r²SCAN run on MgNi4Au intermetallic (F-43m) finished: mean Bader basin volume (Mg) = 5.3 Å³, mean Bader basin volume (Ni) = 12.6 Å³, mean Bader basin volume (Au) = 20.5 Å³
r²SCAN run on Ta2AuC (tantalum gold carbide) (P6_3/mmc) finished: mean Bader basin volume (Ta) = 12.9 Å³, mean Bader basin volume (Au) = 22.1 Å³, mean Bader basin volume (C) = 11.1 Å³